DFT results

crystal	symmetry	theory	result	lab value
tungsten dioxydichloride	Fmm2	r²SCAN+D4	density ρ 4.55 g/cc; signed distance to the hull of all other phases (positive above) -21 meV/atom	WO2Cl2 (orthorhombic): density 4.67 g/cm³ (298 K)
RbNH2SO3	Cm	r²SCAN	density ρ 2.55 g/cc; signed distance to the hull of all other phases (positive above) 110 meV/atom; atomisation energy per atom 3.91 eV/atom	-